Computed values

| Crystal | Space group | Case | Method | Calculated band gap [eV] | measured |
|---|---|---|---|---|---|
| Sn2O3 | #12 | 2D slab, 1-layer-thick film | HSE06+D3(BJ) | 2.86 | - |
| Zr6VGa2 | P-62m | (10-10) surface, 19.6 Å film | DFT-r2SCAN | 0.00 | - |
| MgPtPd4 | Cmmm | (010) surface, 11.6 Å film | DFT-HSE06 | 0.00 | - |
| Nb2Si2BiSb | #99 | - | DFT-PBEsol | 0.00 | - |
| Sc2MoO6 | P42/mnm | (001) surface, 9.3 Å film | HISS | 3.79 | - |
| PtSnNb2S8 | #6 | 2D slab, 2L | mBEEF | 0.00 | - |
| MgSc2Ir | - | thin film exposing the (110) face, around 9 Å in thickness, indices relative to the ordered structure's axes | DFT-r2SCAN | 0.00 | - |
| NiAs-type TiS(11-20) slab | - | 4.8-Å-thick slab | DFT-r2SCAN | 0.00 | - |
| Cu2CrS4 | I-42m | - | HSE12s | 1.27 | - |
| CdHg4Te5 | Imm2 | - | DFT-HSE06 | 0.17 | Hg0.8Cd0.2Te (alloy, F-43m): band gap = 0.16 eV (298 K, optical absorption) |
| Rb2Li2PbO4(010) slab | #12 | 3.4-Å-thick slab | DFT-PBEsol | 1.69 | - |
| IrRhNi2Al4(11-20) slab | #166 | 4.2-Å-thick slab | DFT-HSE06 | 0.00 | - |